DFT results

formula & symmetry & functional & result \\
\hline
RuIrF$_6$ & #149 & r2SCAN & sizes of spin moments (with spin-orbit coupling, Ru) 0.61 μB \\
Ni$_2$Rh$_3$Pt & #12 & r2SCAN & sizes of spin moments (with spin-orbit coupling, Ni) 0.95 μB; sizes of spin moments (with spin-orbit coupling, Pt) 0.34 μB; net spin moment (with spin-orbit coupling) 4.04 μB per formula unit \\
Pt$_2$CoAl & #139 & r2SCAN & sizes of spin moments (with spin-orbit coupling, Pt) 0.16 μB; sizes of spin moments (with spin-orbit coupling, Co) 2.01 μB; net spin moment (with spin-orbit coupling) 2.16 μB per formula unit \\
HfFe4Zn & F-43m & r2SCAN & sizes of spin moments (with spin-orbit coupling, Hf) 0.52 μB; sizes of spin moments (with spin-orbit coupling, Fe) 2.48 μB; net spin moment (with spin-orbit coupling) 8.54 μB per formula unit \\
PaSiO4 & I41/amd & r2SCAN & sizes of spin moments (with spin-orbit coupling, Pa) 0.75 μB \\
Li$_6$UTi$_2$N$_6$ & #162 & r2SCAN & sizes of spin moments (with spin-orbit coupling, U) 0.76 μB; sizes of spin moments (with spin-orbit coupling, Ti) 0.35 μB \\
Np$_2$AmO$_6$ & #164 & r2SCAN+U & sizes of spin moments (with spin-orbit coupling, Np) 2.46 μB; sizes of spin moments (with spin-orbit coupling, Am) 4.76 μB; net spin moment (with spin-orbit coupling) 10.56 μB per formula unit \\
Tl$_3$BiNp$_2$O$_9$ & #164 & r2SCAN+U & sizes of spin moments (with spin-orbit coupling, Np) 1.02 μB \\
WFe$_5$ & #216 & r2SCAN & sizes of spin moments (with spin-orbit coupling, W) 0.73 μB; net spin moment (with spin-orbit coupling) 11.54 μB per formula unit \\
Fr$_4$CdNi$_3$F$_{12}$ & #166 & r2SCAN+U & sizes of spin moments (with spin-orbit coupling, Ni) 1.74 μB \\
MnTeO$_4$ & #65 & r2SCAN+U & sizes of spin moments (with spin-orbit coupling, Mn) 4.08 μB \\
RhSn$_4$S$_8$ & #166 & r2SCAN & sizes of spin moments (with spin-orbit coupling, Rh) 0.00 μB; net spin moment (with spin-orbit coupling) 0.00 μB per formula unit \\